DFT results

Zr6CO2, (10-10) slab, ~15 Å thick, indexed on the ordered crystal's axes, outermost O replaced by Se / HSEsol / calculated band gap 0.00 eV
hexagonal SrCuGe (strontium copper germanide) in P-6m2, (11-20) surface plane, t_film = 12.5 Å / HSE06 / work function 3.56 eV
LiSeAsS in Cm / HSEsol / calculated band gap 0.67 eV
pyrite PdN2 in Pa-3, (001) surface, 12.1 Å film / HSE06 (remark: doubtful: it includes the strain energy of another functional's geometry) / surface energy -2.68 J/m²